compound & space group & method & reflectance (450 nm) [%] & reflectance (550 nm) [%] & reflectance (633 nm) [%] & reflectance (650 nm) [%] \\
\hline
CuPdScSi2 & I-4m2, no. 119 & DFT (r2SCAN) & 46 & 47 & 48 & 48 \\
VNb & Pm-3m, no. 221 & DFT (r2SCAN) & 57 & 57 & 55 & 56 \\